Calculations on interstitial Nb in diamond cubic Si (space group Fd-3m) (charge 0, spin 1/2, about C3v symmetry, nucleus: Si with 4 Si at 2.31 to 2.40 Å and 1 Nb at 2.52 Å, 2.52 Å from the atom with the most spin) with PBEsol on HSE06 geometries (remark: sensitive to the k-mesh) yield a Voronoi atomic spin population ρ of 0.024 electrons.
Calculations on a titanium dopant on a hafnium site neighboring an oxygen vacancy defect in baddeleyite-type HfO$_2$ (charge -2, spin 1, on the O site with 4 Hf at a mean 2.20 Å, about C1 symmetry, nucleus: Ti with 6 O at 2.13 to 2.29 Å, part of the defect and with the most spin) with PBEsol on HSE06 geometries yield a Voronoi atomic spin population ρ of 1.355 electrons.
Calculations on an arsenic dopant on a silicon site neighboring a nitrogen dopant on a carbon site in 4H-SiC (4H polytype, charge +1, spin 1/2, on the hexagonal site of C and the quasi-cubic site of Si, about Cs symmetry, nucleus: Si with 4 C at 1.86 to 1.89 Å, 3.02 Å from the atom with the most spin, mean of 2 alike) with r2SCAN on HSE06 geometries yield a Voronoi atomic spin population ρ of 0.022 electrons.
With DD-PBE0 on HSE06 geometries, we obtain for a scandium dopant on a silicon site in quartz (SiO$_2$) (space group P3$_2$21, #154) (charge +1, spin 1, about C1 symmetry, nucleus: Si with 4 O at 1.59 to 1.67 Å, 3.96 Å from the atom with the most spin) (remark: a lower, rearranged state exists) a Voronoi atomic spin population ρ of -0.009 electrons.